Simulation summary

compound	symmetry	system	theory	result
ordered Mg₀.₅Zn₀.₅Se	P4̄m2	Sb on the Mg site, an ordered alloy	r²SCAN+rVV10	net atomic charge of Sb from Bader analysis, defect charge state +3 1.22 e; net atomic charge of Sb from Bader analysis, defect charge state +2 1.08 e; net atomic charge of Sb from Bader analysis, defect charge state +1 1.00 e; net atomic charge of Sb from Bader analysis, defect charge state 0 0.65 e; net atomic charge of Sb from Bader analysis, defect charge state -1 0.20 e
ordered GeSe₀.₇₅S₀.₂₅	P1̄	Sb on the Se site, an ordered alloy, on the 2i site with 3 Ge neighbours at a mean 2.57 Å	r²SCAN+rVV10	net atomic charge of Sb from Bader analysis, defect charge state 0 -0.13 e; net atomic charge of Sb from Bader analysis, defect charge state -1 -0.24 e